Calculated properties

We ran HSE06 on r²SCAN geometries on a Zn atom (neighbours O at 1.90, 1.93 and 2.01 Å; H at 1.82 Å; nearest metal Zn at 2.85 Å; 1.82 Å from the defect) at an O vacancy holding one H (charge +1; as H on metal; the missing O was bonded to 2 In and 2 Zn; nearest metals Zn at 2.0 Å, In at 2.2 Å, Zn at 2.3 Å, In at 2.4 Å and In at 2.8 Å) in amorphous In-Zn oxide (In:Zn = 1:5) (remark: such values missed their lab check; a learned potential made the glass) and found that its ⁶⁷Zn NQCC (C_Q) is -27.1 MHz and its asymmetry parameter of the nuclear quadrupole interaction is 0.47.

We ran r²SCAN with semicore states on a Zn atom (bonded to 4 O at 1.88 to 2.11 Å) in amorphous In-Ga-Zn oxide (In:Ga:Zn = 1:4:1) (defect-free, quenched sample 8) (remark: such values missed their lab check; a learned potential made the glass; the sign means little, as η is near 1) and found that its ⁶⁷Zn NQCC (C_Q) is 20.1 MHz.

We ran LAK on r²SCAN geometries on a Zn atom (bonded to 4 O; 3.98 Å from the defect) at interstitial H (charge +1; as a hydroxyl; nearest metals Ga at 2.3 Å, Ga at 2.6 Å, Ga at 2.7 Å, Ga at 3.1 Å and Ga at 3.3 Å) in amorphous GaZnO_x (Ga/Zn = 2/1) (remark: such values missed their lab check; a learned potential made the glass; includes a lasting rearrangement of the glass; the sign means little, as η is near 1) and found that its ⁶⁷Zn NQCC (C_Q) is -13.8 MHz.

We ran DFT (r2SCAN) on a Zn atom (bonded to 5 O; 2.42 Å from the defect) at interstitial H (charge -1; as a hydroxyl; nearest metals Zn at 2.4 Å, Zn at 2.4 Å, Zn at 2.4 Å, Zn at 2.4 Å and In at 2.5 Å) in amorphous InZnO_x (In/Zn = 1/2) (remark: such values missed their lab check; a learned potential made the glass; it may ionize in a larger cell; metals trap two of the electrons, and in HSE06 such forms are almost never as stable as charge +1) and found that its ⁶⁷Zn NQCC (C_Q) is -11.1 MHz and its asymmetry parameter of the nuclear quadrupole interaction is 0.69.

When a Zn atom (bonded to 4 O; 2.70 Å from the defect) at an O vacancy (charge +2; the missing O was bonded to 2 Ga and 1 Zn; nearest metals Ga at 2.0 Å, Zn at 2.1 Å, Zn at 2.7 Å, Ga at 3.2 Å and Ga at 3.2 Å) in amorphous In-Ga-Zn oxide (In:Ga:Zn = 2:3:1) is calculated with HSE06 on r²SCAN geometries (remark: such values missed their lab check; a learned potential made the glass; includes a lasting rearrangement of the glass), the ⁶⁷Zn NQCC (C_Q) is 30.0 MHz.

When a Zn atom (bonded to 4 O; 3.32 Å from the defect) at an O vacancy holding one H (charge -1; as H on metal; the missing O was bonded to 1 Ga and 2 Zn; nearest metals Zn at 1.4 Å, Ga at 1.6 Å, Zn at 2.3 Å, Zn at 3.2 Å and Zn at 3.3 Å) in amorphous GaZnO_x (Ga/Zn = 1/2) is calculated with HSE06 on r²SCAN geometries (remark: such values missed their lab check; a learned potential made the glass; metals trap two of the electrons, and in HSE06 such forms are almost never as stable as charge +1; the sign means little, as η is near 1), the ⁶⁷Zn NQCC (C_Q) is -18.8 MHz.

We ran LAK on r²SCAN geometries on a Zn atom (bonded to 4 O; to 5 O without the defect; 3.78 Å from the defect) at an O vacancy with one H 4.0 Å away (charge -1; as H on metal; the missing O was bonded to 2 Ga and 2 Zn; the metals nearest to the vacant site are Ga at 1.3 Å, Zn at 1.8 Å, Zn at 2.0 Å, Zn at 3.1 Å and Ga at 3.6 Å) in amorphous In-Ga-Zn oxide (In:Ga:Zn = 1:3:6) (remark: such values missed their lab check; a learned potential made the glass; metals trap two of the electrons, and in HSE06 such forms are almost never as stable as charge +1; includes a lasting rearrangement of the glass) and found that its ⁶⁷Zn NQCC (C_Q) is -13.7 MHz.

We ran LAK on r²SCAN geometries on a Zn atom (neighbours O at 1.85, 1.86, 2.13 and 2.15 Å; nearest metal Zn at 2.77 Å; 2.11 Å from the defect) at an O vacancy (charge +2; the missing O was bonded to 1 In and 2 Zn; nearest metals Zn at 2.0 Å, Zn at 2.1 Å, In at 2.2 Å, Zn at 3.4 Å and Zn at 3.6 Å) in amorphous InZnO_x (In/Zn = 1/1) (remark: such values missed their lab check; a learned potential made the glass) and found that its ⁶⁷Zn NQCC (C_Q) is -39.1 MHz and its asymmetry parameter of the nuclear quadrupole interaction is 0.22.

We ran LAK on r²SCAN geometries on a Zn atom (bonded to 4 O at 1.89 to 2.05 Å) in amorphous 2:1:3 indium-gallium-zinc oxide (defect-free, quenched sample 5) (remark: such values missed their lab check; a learned potential made the glass) and found that its ⁶⁷Zn NQCC (C_Q) is 21.4 MHz.

When a Zn atom (bonded to 4 O; 3.70 Å from the defect) at an O vacancy (charge 0; the missing O was bonded to 2 Ga and 1 Zn; nearest metals Zn at 1.5 Å, Ga at 1.6 Å, Ga at 2.5 Å, Zn at 3.0 Å and Ga at 3.3 Å) in amorphous Ga-Zn oxide (Ga:Zn = 1:1) is calculated with HSE06 on r²SCAN geometries (remark: such values missed their lab check; a learned potential made the glass), the ⁶⁷Zn NQCC (C_Q) is 19.7 MHz.

We ran LAK on r²SCAN geometries on a Zn atom (bonded to 5 O; to 4 O without the defect; 3.57 Å from the defect) at an O vacancy holding one H (charge -1; as H on metal; the missing O was bonded to 3 In and 1 Zn; nearest metals In at 1.8 Å, In at 2.1 Å, Zn at 2.2 Å, In at 2.3 Å and Ga at 3.2 Å) in amorphous 2:1:1 indium-gallium-zinc oxide (remark: such values missed their lab check; a learned potential made the glass; it may ionize in a larger cell; metals trap two of the electrons, and in HSE06 such forms are almost never as stable as charge +1) and found that its ⁶⁷Zn NQCC (C_Q) is -30.6 MHz.

When a Zn atom (bonded to 4 O; 2.46 Å from the defect) at interstitial H (charge -1; as a hydroxyl; nearest metals Zn at 2.5 Å, In at 2.5 Å, Zn at 2.5 Å, In at 2.9 Å and Zn at 3.1 Å) in amorphous InZnO_x (In/Zn = 2/1) is calculated with LAK on r²SCAN geometries (remark: such values missed their lab check; a learned potential made the glass; it may ionize in a larger cell; metals trap two of the electrons, and in HSE06 such forms are almost never as stable as charge +1), the ⁶⁷Zn NQCC (C_Q) is 16.2 MHz.

We ran DFT (r2SCAN) on a Zn atom (bonded to 4 O; to 5 O without the defect; 2.85 Å from the defect) at an O vacancy (charge +2; the missing O was bonded to 4 Zn; nearest metals Zn at 2.0 Å, Zn at 2.2 Å, Zn at 2.6 Å, Zn at 2.9 Å and Zn at 3.3 Å) in amorphous Ga-Zn oxide (Ga:Zn = 1:5) (remark: such values missed their lab check; a learned potential made the glass) and found that its ⁶⁷Zn NQCC (C_Q) is 12.0 MHz and its asymmetry parameter of the nuclear quadrupole interaction is 0.71.

We ran DFT (r2SCAN) on a Zn atom (bonded to 4 O; 3.42 Å from the defect) at interstitial H (charge -1; as H on metal; nearest metals Zn at 1.7 Å, Ga at 1.7 Å, Zn at 2.6 Å, Ga at 3.2 Å and In at 3.3 Å) in amorphous In-Ga-Zn oxide (In:Ga:Zn = 1:1:2) (remark: such values missed their lab check; a learned potential made the glass; usually not the lowest form at this charge; includes a lasting rearrangement of the glass) and found that its ⁶⁷Zn NQCC (C_Q) is -18.3 MHz and its asymmetry parameter of the nuclear quadrupole interaction is 0.59.

We ran DFT (r2SCAN) on a Zn atom (bonded to 4 O; 3.09 Å from the defect) at interstitial H (charge +1; as a hydroxyl; nearest metals Zn at 2.2 Å, Zn at 2.5 Å, In at 2.7 Å, In at 2.8 Å and Zn at 2.8 Å) in amorphous InZnO_x (In/Zn = 1/3) (remark: such values missed their lab check; a learned potential made the glass) and found that its ⁶⁷Zn NQCC (C_Q) is -18.6 MHz and its asymmetry parameter of the nuclear quadrupole interaction is 0.89.

We ran LAK on r²SCAN geometries on a Zn atom (neighbours O at 2.02, 2.06, 2.07 and 2.12 Å; H at 1.72 Å; nearest metal Zn at 2.82 Å; 1.72 Å from the defect) at an O vacancy with one H 4.4 Å away (charge +1; as H on metal; the missing O was bonded to 2 Ga and 1 Zn; the metals nearest to the vacant site are Ga at 1.8 Å, Ga at 2.0 Å, Zn at 2.7 Å, Zn at 2.9 Å and Zn at 3.2 Å) in InGaZnO4 (amorphous, quench rate = 3 K/ps) (remark: such values missed their lab check; a learned potential made the glass) and found that its ⁶⁷Zn NQCC (C_Q) is 17.9 MHz and its asymmetry parameter of the nuclear quadrupole interaction is 0.25.

We ran LAK on r²SCAN geometries on a Zn atom (bonded to 4 O; 3.80 Å from the defect) at interstitial H (charge +1; as a hydroxyl; nearest metals Zn at 2.4 Å, Ga at 2.4 Å, In at 2.4 Å, In at 2.5 Å and Zn at 2.6 Å) in amorphous In-Ga-Zn oxide (In:Ga:Zn = 5:1:3) (remark: such values missed their lab check; a learned potential made the glass) and found that its ⁶⁷Zn NQCC (C_Q) is -37.6 MHz.

We ran HSE06 on r²SCAN geometries on a Zn atom (bonded to 4 O; 3.37 Å from the defect) at interstitial H (charge -1; as H on metal; nearest metals In at 1.8 Å, In at 2.1 Å, Zn at 2.2 Å, Zn at 2.4 Å and Zn at 3.2 Å) in amorphous 1:1:4 indium-gallium-zinc oxide (remark: such values missed their lab check; a learned potential made the glass; usually not the lowest form at this charge) and found that its ⁶⁷Zn NQCC (C_Q) is -20.6 MHz.

We ran LAK on r²SCAN geometries on a Zn atom (bonded to 4 O; 2.95 Å from the defect) at interstitial H (charge -1; as a hydroxyl; nearest metals Ga at 2.4 Å, In at 2.8 Å, Zn at 2.9 Å, Zn at 3.0 Å and Ga at 3.6 Å) in amorphous In-Ga-Zn oxide (In:Ga:Zn = 3:2:1) (remark: such values missed their lab check; a learned potential made the glass; it may ionize in a larger cell; metals trap two of the electrons, and in HSE06 such forms are almost never as stable as charge +1; includes a lasting rearrangement of the glass) and found that its ⁶⁷Zn NQCC (C_Q) is 26.4 MHz.

We ran DFT (r2SCAN) on a Zn atom (bonded to 4 O; 3.42 Å from the defect) at interstitial H (charge -1; as H on metal; nearest metals In at 1.9 Å, In at 2.2 Å, Ga at 2.8 Å, Zn at 2.9 Å and In at 2.9 Å) in amorphous 3:1:1 indium-gallium-zinc oxide (remark: such values missed their lab check; a learned potential made the glass; usually not the lowest form at this charge) and found that its ⁶⁷Zn NQCC (C_Q) is -17.5 MHz and its asymmetry parameter of the nuclear quadrupole interaction is 0.74.

We ran HSE06 on r²SCAN geometries on a Zn atom (bonded to 4 O; 2.55 Å from the defect) at an O vacancy with one H 3.4 Å away (charge -1; as H on metal; the missing O was bonded to 1 In, 1 Ga and 2 Zn; the metals nearest to the vacant site are In at 1.4 Å, In at 2.1 Å, In at 2.1 Å, Zn at 3.0 Å and Ga at 3.4 Å) in amorphous 4:2:3 indium-gallium-zinc oxide (remark: such values missed their lab check; a learned potential made the glass; metals trap two of the electrons, and in HSE06 such forms are almost never as stable as charge +1) and found that its ⁶⁷Zn NQCC (C_Q) is 45.9 MHz.

When a Zn atom (bonded to 4 O; 3.04 Å from the defect) at interstitial H (charge -1; as H on metal; nearest metals Zn at 1.6 Å, Ga at 2.9 Å, In at 3.0 Å, Zn at 3.0 Å and In at 3.5 Å) in amorphous 2:1:2 indium-gallium-zinc oxide is calculated with DFT (r2SCAN) (remark: such values missed their lab check; a learned potential made the glass; usually not the lowest form at this charge), the ⁶⁷Zn NQCC (C_Q) is -21.2 MHz and the asymmetry parameter of the nuclear quadrupole interaction is 0.43.

When a Zn atom (neighbours O at 1.93, 1.97 and 2.04 Å; H at 1.71 Å; nearest metal Zn at 2.93 Å; 1.71 Å from the defect) at an O vacancy holding one H (charge -1; as H on metal; the missing O was bonded to 4 Zn; nearest metals Zn at 1.8 Å, Zn at 1.9 Å, Zn at 2.1 Å, Zn at 2.1 Å and Ga at 3.5 Å) in amorphous 5:1:6 indium-gallium-zinc oxide is calculated with DFT (r2SCAN) (remark: such values missed their lab check; a learned potential made the glass; it may ionize in a larger cell; metals trap two of the electrons, and in HSE06 such forms are almost never as stable as charge +1), the ⁶⁷Zn NQCC (C_Q) is -11.3 MHz and the asymmetry parameter of the nuclear quadrupole interaction is 0.72.